DFT results

## SbSeCl, 2D form
DFT-HSE06 results
CBM depth below vacuum: 4.53 eV

## W-Mo compound W$_{5}$Mo (P4/mmm), (110) surface plane, 6.7 Å film
DFT-r2SCAN results
remark: doubtful
average DOS within approximately ±0.2 eV of the Fermi level: 0.884 states/eV per atom

## barium strontium silicide BaSrSi (Pnma), (100) surface plane, 12.6 Å film
DFT-r2SCAN results
CBM depth below vacuum: 1.50 eV

## U2Ir2Sn (P4/mbm), neutral Ir-on-Sn antisite, 30-atom cell
GAM results
average DOS within approximately ±0.4 eV of the Fermi level: 2.057 states/eV per atom
spin polarisation near the Fermi level: 68.33 %
total magnetic moment per cell: 23.48 Bohr magnetons
maximum site-projected spin moment: 2.055 Bohr magnetons